First-principles data

monoclinic Ga$_7$BN$_8$ in Cm, monoclinic, substitutional chromium impurity at the gallium site (Cr$_\text{Ga}$), at (0.34, 0.24, 0.17) on the 4b Wyckoff position / r2SCAN with HSE06 band edges / E$_{ZPL}$ (hole capture, initial charge 0) 1.89 eV / d$_{FC}$ (hole capture, initial charge state 0) 0.71 eV / average phonon energy ⟨ħω⟩ for hole trapping at a defect of charge 0 68 meV / lower bound on the electron–phonon coupling strength (Huang–Rhys S) for hole capture at defect charge 0 10.4 / classical barrier height E$_b$ for nonradiative h⁺ capture at q = 0 0.49 eV / free-to-bound emission peak (radiative hole capture, initial q = 0) 1.18 eV
(Sb$_x$Rh$_{1-x}$)$_2$Te$_3$ (x = 0.625) in R$\bar{3}$m, rhombohedral, random mixed crystal / r2SCAN+rVV10 / formation energy from the elements -0.2 eV atom⁻¹
tetragonal ZrSiO$_4$ in I4$_1$/amd, tetragonal, oxygen vacancy defect (Vac$_\text{O}$) / HSE06 / μ$_{spin}$(q = +2) 0 μ_B / μ$_{spin}$(q = 0) 0 μ_B / μ$_{spin}$(q = -1) 1 μ_B
Cs2KMn3F12 in C2/c, (001) surface, ending in half a plane of K over Cs, from the bulk band edges / HSE06 / ionization potential (IP) 6.2 eV
wurtzite InP, substitutional zinc impurity at the indium site (Zn$_\text{In}$) / r2SCAN+rVV10 with HSE06 band edges / charge-state transition level (0/-1) referenced to the VBM 0.06 eV / charge-state transition level (0/-1) under the CBM 1.42 eV; vs experiment: InP (F-43m): defect level above the valence band 46.4 meV (for Zn, acceptor, In site); InP (phase not stated): defect level above the valence band 46.4 meV (for Zn, 10 K, acceptor, free-bound photoluminescence)
monoclinic Sn$_2$P$_2$Se$_6$ in P2$_1$/c, monoclinic, substitutional bromine impurity at the selenium site (Br$_\text{Se}$), crystallographic site 4e, x/a = 0.1, y/b = 0.19, z/c = 0.94 / HSE06 / charge-state transition level (+1/-1) referenced to the VBM 1.07 eV / charge-state transition level (+1/-1) under the CBM 0.64 eV
(001)-oriented monoclinic Fe$_2$Se$_3$S surface in Pm, monoclinic, top layer Se, then Fe and Se, from the bulk band edges / HSE06 / CBM depth below vacuum 3.8 eV
hafnon (HfSiO$_4$), substitutional aluminum impurity at the hafnium site (Al$_\text{Hf}$) / r2SCAN with HSE06 band edges / zero-phonon energy for electron capture at a centre of charge 0 5.90 eV / structural relaxation energy after a defect of charge 0 captures an electron 1.19 eV / average phonon energy for electron capture in charge state 0 75 meV / lower bound on the Huang–Rhys factor S for electron capture in charge state 0 15.8 / classical barrier for nonradiative electron capture in the 0 charge state 4.66 eV / luminescence band maximum for radiative capture of an electron by the defect with charge 0 4.71 eV
RbCON4H in P-1, (010) surface, ending in Rb over O, from the bulk band edges / HSE06 / ionization potential (IP) 5.0 eV
cubic Mg$_3$N$_2$, hydrogen interstitial defect (H$_\text{i}$) / HSE06 / charge-state transition level (+1/-1) referenced to the VBM 2.54 eV / charge-state transition level (+1/-1) under the CBM 0.21 eV
(01$\bar{1}$)-oriented triclinic Mo$_4$SrBa$_3$O$_{16}$ surface in P1, triclinic, top layer 2 Ba, then 2 O, from the bulk band edges / r2SCAN / CBM depth below vacuum 1.3 eV
rhombohedral Bi$_2$Te$_3$ in R$\bar{3}$m, rhombohedral, substitutional chromium impurity at the bismuth site (Cr$_\text{Bi}$) / HSE06 / spectral width of the emission at T = 300 K (h⁺ capture, initial q = -1) 0.26 eV
(10$\bar{1}$)-oriented monoclinic NbNaO$_2$F$_2$ surface in P2$_1$/c, monoclinic, top layer a half-occupied layer of F, then a half-occupied layer of F and O / r2SCAN / surface formation energy 0.6 J m-2
CaPd3P in Aea2, (100) surface, ending in Pd over 2 Ca and, on the other side, ending in P over 2 Pd / r2SCAN / surface energy averaged over both terminations 1.36 J m-2 / tensile surface stress averaged over both faces and all in-plane directions 0.5 N/m
(110)-oriented orthorhombic Lu$_2$Ba$_2$O$_5$ surface in Ima2, orthorhombic, top layer a half-occupied layer of Lu, then BaO, from the bulk band edges / HSE06 / ionization potential (IP) 3.8 eV
SrGa$_3$AlO$_7$ in C2/c, monoclinic, random mixed crystal / HSE06 / calculated bandgap energy 4.6 eV
Nb4AlC3 in P63/mmc, (0001) surface, ending in Al over Nb and, on the other side, ending in Nb over C / r2SCAN / surface energy averaged over both terminations 2.34 J m-2 / tensile surface stress averaged over both faces and all in-plane directions 1.9 N/m
monoclinic AsP in C2/m, monoclinic, substitutional germanium impurity at the phosphorus site (Ge$_\text{P}$) / r2SCAN+rVV10 with HSE06 band edges (remark: further charges may be stable) / charge-state transition level (+1/0) referenced to the VBM 0.07 eV / charge-state transition level (+1/0) under the CBM 0.20 eV
C18H10N4O4Zn in P-1, (01-1) surface, ending in half a plane of C over H, from the bulk band edges / r2SCAN+rVV10 / CBM depth below vacuum 3.5 eV
wurtzite GaN in P6$_3$mc, hexagonal, substitutional cadmium impurity at the gallium site next to a substitutional phosphorus impurity at the nitrogen site (Cd$_\text{Ga}$–P$_\text{N}$) / HSE06 (remark: Cd_Ga–P_N(+4) can rearrange into a lower defect; Cd_Ga–P_N(+4) may not be converged; Cd_Ga–P_N can rearrange into a lower defect) / μ$_{spin}$(q = +4) 1 μ_B
TeO2 in C2/c, Cl on O's site, in the growth that favours it most / r2SCAN+rVV10 with HSE06 band edges (remark: further charges may be stable) / E$_{form}$ (E$_F$ at midgap) 1.88 eV
ScSbTe3 in Pnma, (001) surface, ending in Te over Sb, from the bulk band edges / HSE06 / CBM depth below vacuum 4.1 eV
HP2-SiS$_2$, substitutional phosphorus impurity at the sulfur site (P$_\text{S}$), crystallographic site 4e, x/a = 0.41, y/b = 0.14, z/c = 0.58 / r2SCAN with HSE06 band edges / E$_{ZPL}$ (hole capture, initial charge -1) 2.20 eV / d$_{FC}$ (hole capture, initial charge state -1) 0.38 eV / average phonon energy ⟨ħω⟩ for hole trapping at a defect of charge -1 59 meV / lower bound on the electron–phonon coupling strength (Huang–Rhys S) for hole capture at defect charge -1 6.4 / classical barrier height E$_b$ for nonradiative h⁺ capture at q = -1 2.19 eV / free-to-bound emission peak (radiative hole capture, initial q = -1) 1.82 eV
rock-salt BaO in Fm-3m, O migration by the vacancy mechanism, charge: -2, path: the easiest / HSE06 on a learned potential's paths / migration energy 0.78 eV